Calculated properties

Calculations on hexagonal SnMoSe4 [P-6m2, No. 187] (using the SnMoS4 cell parameters) with rev-vdW-DF2 yield an electronic density of states near the Fermi level (within about 0.2 eV) of 0.391 states/eV per atom.